Simulation summary

r²SCAN run on LiGaGe2N4 (space group Pmn21) finished: lattice thermal conductivity in its best direction at 300 K by the Boltzmann equation in r2SCAN = 75.02 W/(m K), rise in the lattice thermal conductivity in r2SCAN at 300 K with one isotope of each element = 10.9 %
r²SCAN run on LaAgTi2O6 (space group R32), (01-15) surface finished: surface energy = 0.9 J/m2
r²SCAN run on Sn3WO6 (space group C2/c), (110) surface (remark: perhaps lowered by a distortion) finished: surface energy = 0.2 J/m2
r2SCAN+U run on Ta2V4O9 (space group P-3c1) finished: calculated Kane energy of the transition across the least direct gap = 0.00 eV, calculated height of the onset of absorption above the band gap = 0.05 eV, birefringence at 589 nm = 0.073, refractive index at 589 nm = 3.06